formula & symmetry & method & remark & E_f [eV/atom] \\
\hline
SiCN2 & Pmn21 & LDA & doubtful: it includes the strain energy of another functional's geometry & -0.34 \\